First-principles data

compound	functional	longest Co-P bond length within the adsorbate [Å]	longest F-P bond length within the adsorbate [Å]	Co-H bond length within the adsorbate [Å]
CoH(PF$_3$)$_4$ on Si-terminated CoSi$_2$(111)	rev-vdW-DF2	2.08	1.58	1.51